Calculated properties

- ordered Cs0.6Rb0.4I (space group C2/m, #12), (100) face, 7.6 Å slab: mBEEF (remark: doubtful: it includes the strain energy of another functional's geometry) surface energy σ 0.26 J m-2
- ordered In0.4Ga0.6As0.2Sb0.8 (space group R3m, #160), (11-20) face, 8.8 Å slab: r2SCAN+D3(BJ) valence band maximum below the vacuum level 4.85 eV
- GaAl2N2P (space group P3m1, #156), (11-20) face, 10.0 Å slab: HSE06 (remark: doubtful: it includes the strain energy of another functional's geometry) surface energy σ 0.60 J m-2
- KLaO2 (space group P63/mmc), neutral O vacancy, 32-atom cell: DSH calculated largest gap near EF 4.125 eV, calculated electronic gap between occupied and empty levels 2.115 eV